First-principles data

We ran r2SCAN ΔSCF on r2SCAN+rVV10 geometries on a surface Zn atom (bonded to 3 O, and to C of the adsorbate; 1.0 Å below the adsorbate-free surface's top heavy atom) beside reacted GaEt3 (split into C4H10Ga (on O) and C2H5 (on Zn)) on hydroxylated wz-ZnO(0001) (5.6 μ-OH nm⁻²) (coverage = 0.92/nm2) (remark: its lab check passed, but had no case like this; the slab has an unscreened polarization field; the slab's own field lowers the top's lines by roughly 0.2 eV against the substrate's; its calibration, in a metal, may not carry over; other products may be lower) and found that its binding energy Eb of the zinc 2p3/2 level with respect to the vacuum level of the surface without adsorbates (calibrated to one measured line) is 1023.94 eV.
When interstitial H near the interface of SiO2 on Si0.75Ge0.25(110) strained to Si (site in a-SiO2 at 4.3 Å from interface no. 1, coordinated by 1 Si in the +1 state and by 1 Si in the -1 state) is calculated with hybrid DFT (HSE06) (remark: one site in one model; its rebonding leaves an atom further out short of a bond), the spin-only total magnetic moment of the supercell, charge state -1 is 0.00 μ_B, the H–Si bond length, the shortest bond of the H atom, in charge state -1 is 1.486 Å and the q_IAO(H), charge state -1 is -0.21 e.
When H at an interstitial site in zinc-blende gallium phosphide (μ_tot(q = +1) = 0 μB, μ_tot(q = 0) = 1 μB, q = +1 in a metastable atomic configuration) is calculated with DD-r2SCAN (remark: one charge is never the lowest (negative U); such barriers missed their lab check, and real ones can be far lower), the Marcus barrier for electron capture in charge state +1 is 0.41 eV, the classical thermal barrier for hole capture from the 1D configuration-coordinate model, starting charge state 0 is 0.72 eV and the Marcus barrier height for hole trapping at the defect with charge 0 is 0.37 eV.
We ran DFT (r2SCAN) on an O atom (bonded to 1 Ga and 2 Zn; to 1 Ga and 3 Zn without the defect; 2.60 Å from the defect) at an O vacancy holding one H (charge -1; as H on metal; the missing O was bonded to 4 Zn; nearest metals Zn at 1.7 Å, Zn at 2.0 Å, Zn at 2.3 Å, Zn at 2.7 Å and Zn at 3.3 Å) in non-crystalline Ga-Zn oxide of metal composition Ga:Zn = 1:2 (remark: such values missed their lab check; a learned potential made the glass; it may ionize in a larger cell; metals trap two of the electrons, and in HSE06 such forms are almost never as stable as charge +1; includes a lasting rearrangement of the glass) and found that its ¹⁷O quadrupole coupling constant (C_Q) is 4.70 MHz and its ηQ is 0.82.
When the PtSSe-on-GaS bilayer, AbbA CaB stacked, with the PtSSe layer ordered S-Pt-Se upward (bottom-up stacking notation, uppercase anions, strained into a commensurate 1×1 cell) is calculated with DFT (LDA) (remark: not checked against measurements), the stacking energy relative to AbbA BcA is 7.06 meV per unit cell, the van der Waals gap (distance between facing atomic planes) is 2.836 Å, the potential step (top vacuum minus bottom vacuum) is 547.4 mV, the interlayer shear mode of rigid layers is 18.3 cm⁻¹ and the LB mode frequency (rigid-layer approximation) is 30.5 cm⁻¹.
When the band of the antisymmetric C-H stretch of CH3 bonded to C (the highest in wavenumber of 3 such; 2 modes per cell) at the reacting site after the step ZnEt2 → ZnEt* + Et* on bare Rh(111) (1.0 nm² cell) is calculated with rev-vdW-DF2 (remark: the product may have lower forms), the average length of the stretching bonds is 1.104 Å.
We ran hybrid DFT (HSE06) on interstitial hydrogen in amorphous indium tin oxide (In:Sn = 9:1) (averaged over sites) (remark: a learned potential made the glass; not checked against measurements; the RPA puts such levels lower in energy) and found that its position of the (+1/-1) defect level below the bottom of the conduction band (hydride centres only in the -1 state) is -1.50 eV.
We ran r2SCAN+rVV10 on one Nb atom on free-standing monolayer 1H-WS2 with two neighbouring S vacancies in the upper face (where it lands from below) (remark: this method missed its lab check) and found that its Δz from the sheet mid-plane (positive upward) is -3.01 Å.
When substitutional Cu on the La site in hexagonal lanthanum oxide (total magnetization (μB): 1 for q = -1, 0 for q = -2) is calculated with HISS (remark: it has rearranged away from the named sites; this method missed its lab check), the (-1/-2) CTL above the VBM is 2.99 eV and the (-1/-2) CTL below the CBM is 2.90 eV.
When outward hopping of S at the Si termination of IrSi(011) (cell axes b < a < c, 1.3 S per nm², starting at the favoured site 2.15–4.3 Å deep and ending at the favoured site ≤ 2.15 Å deep) is calculated with r2SCAN+rVV10 + harmonic transition-state theory on rescaled rev-vdW-DF2 geometries and vibrations (remark: not checked against measurements; a whole plane shifted sideways, so it may depend on the slab's size), the log10 of the rate coefficient in 1/s at 200 °C is -3.4, the log10 of the rate coefficient in 1/s at 300 °C is -0.5 and the log10 of the rate coefficient in 1/s at 400 °C is 1.6.
We ran LAK on r2SCAN geometries on a Ga atom (neighbours O at 1.86, 1.89 and 1.91 Å; H at 2.09 Å; nearest metal Zn at 3.07 Å; 2.09 Å from the defect) with the most spin in its sphere at an O vacancy holding one H (charge 0; as H on metal; the missing O was bonded to 2 Ga and 2 Zn; nearest metals Ga at 1.8 Å, Ga at 2.1 Å, Zn at 2.5 Å, Zn at 2.9 Å and Zn at 2.9 Å) in non-crystalline In–Ga–Zn oxide with [In]:[Ga]:[Zn] = 1:3:6 (remark: not checked against measurements; a learned potential made the glass; the isotropic part lacks core polarization; this form is never the stable one in HSE06) and found that its isotropic ⁶⁹Ga hyperfine interaction A_iso is 1520 MHz, its principal value of A(⁶⁹Ga) with the smallest magnitude is 1463 MHz, its ⁶⁹Ga hyperfine coupling Ayy (intermediate-magnitude principal value) is 1465 MHz and its ⁶⁹Ga hyperfine coupling Azz (largest-magnitude principal value) is 1633 MHz.
We ran PBEsol at r2SCAN's lattice on C on O's site next to Ti on Zr's site in monoclinic ZrO2 [P21/c] (charge +4, at a 3-fold site of O, C1 symmetry, local vibrational mode: the highest of 2, mainly a stretch of O-C) (remark: its lab check passed, but had no case like this; the structure may be metastable in r2SCAN) and found that its harmonic wavenumber ν̃ is 1424 cm⁻¹.
When Sb diffusing by the vacancy mechanism in copper dialuminide (CuAl2) [I4/mcm, no. 140] (Al-site species + V_Al pair, chemical-potential range cut off by elemental precipitation or spontaneous vacancies, stability against other compounds not imposed) is calculated with optB86b-vdW on r2SCAN geometries (remark: the same calculation in r2SCAN missed its lab check; an upper bound; diffusion in real samples may be far faster), the Ea for diffusion, equilibrium cv, Cu-rich is 1.57 eV and the Ea for diffusion, equilibrium cv, Al-rich is 1.81 eV.
We ran RPBE//r2SCAN+rVV10 on the removal of one surface atom as CuF(g) on F-covered Cu(100) at a coverage of 3.9 F atoms/nm², starting from the clean surface (1.01 nm² surface cell) (remark: not checked against measurements; an upper bound) and found that its removal energy at the easiest site found, with any ligands taken from the surface is 2.46 eV.
We ran hybrid DFT (HSE06) on Cd on Ga's site next to P on N's site in wurtzite GaN [P63mc] (charge 0, spin 1/2, about Cs symmetry, nucleus: Ga with 3 N at 1.92 to 1.93 Å and 1 P at 2.23 Å, 2.23 Å from the atom with the most spin) (remark: the isotropic part lacks core polarization) and found that its ⁶⁹Ga principal hyperfine coupling constant (smallest in magnitude) is -46.0 MHz, its middle principal value of A(⁶⁹Ga) by magnitude is -51.4 MHz and its principal value of A(⁶⁹Ga) with the greatest magnitude is -52.4 MHz.
We ran r2SCAN + T-matrix and Boltzmann transport on substitutional La on the Si site in 4H-silicon carbide [P63mc, no. 186] (4H structure, k site of the Si sublattice, charge-neutral defect, 1 unpaired spin, mean over crystal directions) (remark: this method missed its lab check; leaves out scattering by the defect's spin or reorientation; rough, as it's largely extrapolated to long waves) and found that its lattice part of the thermal conductivity at 300 K with 1 × 10²¹ defects per cm³ is 31.9 W/m·K.